Computed values

formula & space group & case & theory & remark & Fermi contact term of the ¹¹⁹Sn hyperfine interaction [MHz] & axial component b of the tin-119 hyperfine tensor (A∥ = A_iso + 2b) [MHz] \\
\hline
rutile SnO2 & P42/mnm & vacancy of Sn, charge -1, spin 1/2, about C1 symmetry, nucleus: Sn with 6 O at 1.92 to 2.25 Å, 3.0 Å from the atom with the most spin & PBEsol on HSE06 geometries & the state is in doubt; the isotropic part lacks core polarization & 74.7 & 1.94 \\